a-InGaZnO (In:Ga:Zn = 3:1:1), O atom (bonded to 2 In and 1 Ga at 1.92 to 2.17 Å), no defects, quench #5; r2SCAN (remark: such values missed their lab check; a learned potential made the glass); ¹⁷O QCC (C_Q): 5.98 MHz; quadrupole asymmetry parameter η: 0.52
CH3O(ads) → CH3(ads) + O(ads) on Al/Cu-terminated θ-CuAl2(101); optB88-vdW//rev-vdW-DF2 (remark: not checked against measurements); ΔEr (each adsorbed species calculated separately): -1.31 eV
amorphous HfO2 slab bearing 6.7 OH per square nanometer of surface, band of the bend of OH bonded to two Hf (the 3rd highest in wavenumber of 5 such; one mode per cell) at the reacting site before the step O-H* + MoO2Cl2 → O-MoO2Cl* + HCl, cell area 1.2 nm²; PBEsol (remark: not checked against measurements; one small patch, and a learned potential made the glass); infrared intensity per cell for polarization perpendicular to the surface: 0.6 km/mol
a-InGaZnO (In:Ga:Zn = 1:3:6), O atom (bonded to 1 Ga and 2 Zn; 2.85 Å from the defect) at interstitial H (charge +1; as a hydroxyl; nearest metals Zn at 2.5 Å, Zn at 2.5 Å, Zn at 2.6 Å, Ga at 3.1 Å and In at 3.6 Å); LAK on r²SCAN geometries (remark: such values missed their lab check; a learned potential made the glass; includes a lasting rearrangement of the glass); ¹⁷O QCC (C_Q): 4.78 MHz
the reaction Ru(acac)2(CO)2* + H* → Ru(acac)(CO)2* + Hacac* on Al/Ru-terminated RuAl(110), Hacac: acetylacetone (enol), acac: acetylacetonate; optB88-vdW//rev-vdW-DF2 (remark: the same calculation in rev-vdW-DF2 missed its lab check; the saddle is only one stage's, and another may be higher; DFT didn't follow the whole path); E_act vs. separately adsorbed reactants: 2.12 eV
Si-rich a-SiN:H with 13 at.% H (Si52N56H16 model), reaction Si-Si + NH3 → Si-NH2 + H-Si of one molecule with one Si-Si bond, Si–Si bond of 2.37 Å selected to give a low product energy, with 3 N and 1 Si around the attacked Si and 3 N plus 1 Si on the leaving Si, at angles of 98°, 98° and 117° to the bond; PBE0-D3(BJ) on r²SCAN+rVV10 geometries (remark: barely checked against measurements; the glass is a bond-switching model; other bonds change too; probably about 0.2 eV too low, to judge by coupled cluster on molecules; includes the molecule's move from another atom, where it may react more easily); barrier height from the molecule's lowest-energy configuration adjacent to the bond: 1.96 eV
initially clean Mo(100) surface with F at a coverage of 7.6 × 10¹⁴ cm⁻², recoil ejection of F from the surface, F bonded to 2 Mo atoms of the slab and 0.01 Å lower than the highest atom, initial velocity along the outward normal, 0.79 nm² supercell, T = 0 K; RPBE on r²SCAN geometries (remark: the same calculation in r2SCAN missed its lab check on differences between elements' cohesive energies); energy to remove a neutral F atom to infinity without relaxation: 5.17 eV
reaction of WO(CH3O)2Cl2 with CH3OH to form WO(CH3O)3Cl and HCl in the gas phase; PW6B95-D3(BJ)//ωB97X-D3(BJ) (remark: the same calculation in ωB97M-V missed its lab check on transition metals' reaction enthalpies); heat of reaction ΔH at 298 K: 10.2 kJ/mol
the gas-phase ligand exchange Pt(acac)2 + SiH(CH3)3 → PtH(acac) + Si(CH3)3(OC(CH3)(CHC(CH3)(O))), acac: acetylacetonate; ωB97X-D3(BJ); entropy of the singlet transition state for step 2 of 2 relative to the separated reactants at 298 K and 1 bar: -171.7 J/(mol K); zero-point vibrational energy (ZPVE) of the transition state relative to the separated reactants for singlet step 2 of 2: 4.5 kJ/mol
ZnO:I (P6_3mc, N_I = 5.9×10²⁰ cm⁻³, substitutional on 1.39% of the O sublattice), host at its undoped r2SCAN lattice constants, with an ordered array of neutral impurities; r2SCAN (remark: not checked against measurements); spin-orbit correction to the Fermi energy measured from the conduction band minimum of the undoped host with rigid bands at the same electron density: 0.000 eV
amorphous oxide of In and Ga in the atomic ratio 1:5, O atom (bonded to 1 In and 2 Ga; 3.10 Å from the defect) at interstitial H (charge +1; as a hydroxyl; nearest metals Ga at 2.4 Å, In at 2.6 Å, Ga at 2.7 Å, Ga at 2.9 Å and Ga at 3.0 Å); LAK on r²SCAN geometries (remark: such values missed their lab check; a learned potential made the glass); ¹⁷O QCC (C_Q): 5.44 MHz
alpha-Al2O3, Zr–C defect pair (Zr_{Al}–C_{O}), charge 0, spin 1/2, about C1 symmetry, nucleus: O with 3 Al at 1.84 to 1.98 Å and 1 Zr at 2.08 Å, 4.05 Å from the atom with the most spin; HSE06; atomic p spin population ρp (PAW sphere): 0.022 electrons
single yttrium atom on the (110) face of rhodium; transition-state theory on RPBE with PBEsol's prefactor (remark: the same calculation in r2SCAN+rVV10 missed its lab check on barriers; the prefactor is assumed, and may be tenfold off); per-path rate constant for adatom exchange with a surface atom at 25 °C: 970 s⁻¹; per-path rate constant for adatom exchange with a surface atom at 100 °C: 64000 s⁻¹; per-path rate constant for adatom exchange with a surface atom at 250 °C: 7.6e+06 s⁻¹; per-path rate constant for adatom exchange with a surface atom at 400 °C: 1.1e+08 s⁻¹
a-InGaZnO (In:Ga:Zn = 5:1:6), O atom (neighbours Zn at 1.85 Å (which has 3 O), Ga at 1.85 Å (4 O), Zn at 2.00 Å (4 O), Zn at 2.40 Å (4 O); 3.93 Å from the defect) at an O vacancy (charge +2; the missing O was bonded to 1 In and 3 Zn; nearest metals Zn at 2.2 Å, In at 2.3 Å, Zn at 2.3 Å, Zn at 2.9 Å and Zn at 3.7 Å); r²SCAN with half a core hole (remark: such values missed their lab check; a learned potential made the glass; includes a lasting rearrangement of the glass); O K-edge absorption onset shift relative to the same atom without the defect: 0.22 eV; O K-edge absorption centroid shift relative to the same atom without the defect: -0.27 eV
HCOOH* → COOH* + H* on Ru(0001) precovered with 1.3 cod nm⁻², 1.59 nm² cell, cod: 1,5-cyclooctadiene; harmonic transition-state theory on r²SCAN+rVV10//rev-vdW-DF2 (remark: the same calculation in rev-vdW-DF2 missed its lab check on clean surfaces' barriers; any barrier to entering the layer is left out); log10 of the reactive sticking probability at 300 °C, assuming no blocking by the layer: 0.0
cyclo[C(O)CCHCHCHCH] adsorbed on Ir(100); rev-vdW-DF2 (remark: this method missed its lab check); reaction energy to form it from the gases H2O, CH4 and H2: 5.65 eV
HfO2 in the polar orthorhombic Pca2_1 structure with Se substituted on 3.12% of the anion sites, no applied stress, Hf32O62Se2 supercell, polarity inversion in 32 f.u. via the lowest-energy unconstrained route found; r2SCAN (remark: not checked against measurements; the path passes a structure below both polar states); ferroelectric switching barrier: 28.9 meV per formula unit
bare (111)-oriented Au, band of the skeletal bend at N bonded to two Au and two C (mixed with the rock of CH3 bonded to N; the higher in wavenumber of 2 such; one mode per cell) at the reacting site after the step SiMe3(NMe2) → SiMe3* + NMe2*, cell area 1.2 nm²; PBEsol (remark: such values missed their lab check in r2SCAN+rVV10; the real surface's full reconstruction is left out; the product may have lower forms); harmonic wavenumber: 466 cm-1
amorphous oxide of Ga and Zn in the atomic ratio 1:1, Ga atom (bonded to 5 O; 3.92 Å from the defect) at an O vacancy (charge +2; the missing O was bonded to 1 Ga and 3 Zn; nearest metals Ga at 2.1 Å, Zn at 2.2 Å, Zn at 2.3 Å, Zn at 2.4 Å and Zn at 3.7 Å); r2SCAN (remark: such values missed their lab check; a learned potential made the glass); ⁷¹Ga quadrupole coupling C_Q (eQV_zz/h): -20.2 MHz; quadrupole asymmetry parameter η: 0.86
Sc2O3 in the amorphous state, one triplet O2 molecule, lowest-energy site in one cell, centered 2.32 Å from the nearest atom of the pristine glass, shortest contact O–Sc 2.38 Å; rev-vdW-DF2 on r²SCAN+rVV10 geometries (remark: not checked against measurements; a learned potential made the glass; the search can miss sites where the gas takes an electron or reacts; the gas is partly an ion, which semilocal DFT favours; some of the gas's spin passes to the glass); E_sol (vs. free gas, < 0 if bound): 0.57 eV
α-cristobalite SiO2(101) with 4.9 single silanols per nm², band of the antisymmetric Ir-C stretch of CH bonded to two C and Ir (mixed with the rock of CH2 bonded to two C; the lower in wavenumber of 2 such; one mode per cell) at the reacting site after the step O-H* + Ir(EtCp)(cod) → O-Ir(cod)* + EtCpH (cod = 1,5-cyclooctadiene), 1.6 nm² cell; rev-vdW-DF2 (remark: such values missed their lab check in r2SCAN+rVV10; the product may have lower forms); harmonic wavenumber: 421 cm-1
YMg2Cu9 in P63/mmc, r2SCAN structure; LAK; a-axis ρ₀λ figure of merit in the constant-mean-free-path approximation: 19.8 ×10⁻¹⁶ Ω m²; ρλ along the c axis at constant λ: 7.79 ×10⁻¹⁶ Ω m²; resistivity scaling figure of merit ρλ (constant-λ approximation, from orientation-averaged σ): 13.1 ×10⁻¹⁶ Ω m²
(001)-oriented polar orthorhombic ZrO2 (space group Pca2_1) between short-circuited (110)-oriented platinum electrodes, tFE = 8 cation layers, Pt (fcc) strained to the FE, abrupt interfaces, single domain, P referenced to Fm-3m fluorite; r²SCAN+rVV10 (remark: not checked against measurements); electrode ε2 (lower principal value, matched to film, tensile +): -5.3 %; max. principal electrode strain for lattice matching to the film (tensile > 0): -3.6 %
substitutional Ge_(1−x)Zn_x (Fd-3m, x = 3.12%, [Zn] = 1.4×10²¹ cm⁻³), periodic dopants in the neutral charge state, undoped r2SCAN lattice vectors, spin-orbit effects omitted, bottom of the conduction band taken at L; TASK on r²SCAN geometries (remark: the same calculation in HSE06 missed its lab check; the band edge that is followed isn't the host's outermost in this method); calculated energy gap change due to doping, between the band edges of host character: -0.162 eV